Simulation summary

CdCo2F6 (P-31m), (10-10) surface, 13.4 Å film; r2SCAN (remark: doubtful: the cell isn't fully relaxed); magnetization M 0.67 μB per atom
lithium chromium selenide (LiCrSe2) (#164), (10-10) slab, film 9.5 angstroms in thickness; r2SCAN; magnetization M 0.75 μB per atom
Cr4SnS8 (F-43m), (110) surface, 10.6 Å film; HSE06; magnetization M 0.82 μB per atom
strontium cobalt rhenium oxide (Sr2CoReO6) (#14), (010) slab, film 11.0 angstroms in thickness; BEEF-vdW (remark: not the ground state; doubtful); magnetization M 0.20 μB per atom
Mn2Pd6Ag intermetallic (#12), (100) slab, film 8.2 angstroms in thickness; HSE06 (remark: not the ground state); magnetization M 1.11 μB per atom
tantalum iron silicide (TaFeSi) (#62), (100) slab, film 6.1 angstroms in thickness; r2SCAN+rVV10; magnetization M 0.78 μB per atom
copper fluoride (CuF3) (#12); rVV10; magnetization M 0.50 μB per atom
FeRhCo2 intermetallic (#119), (100) slab, film 3.6 angstroms in thickness; PBEsol; magnetization M 1.88 μB per atom